Simulation summary

carbon on the oxygen site with added hydrogen near the interface of a-SiO₂ on a-InGaZnO₄ (d_int = 1.7 Å (in a-InGaZnO₄, from interface #1)) was studied in HISS (remark: one site in one model; one charge is only metastable; the passivant doesn't stay bonded at the defect; includes a wider rearrangement of the stack; an unsure charge correction; the same calculation in HSE06 missed its lab check), where its (+5/+4) charge transition level above the VBM of amorphous InGaZnO₄ equals 5.19 eV.